Calculated properties

Task: estimate the DFT-PBE result for the rock salt STh (100) surface.
Answer: surface energy 0.87 J/m²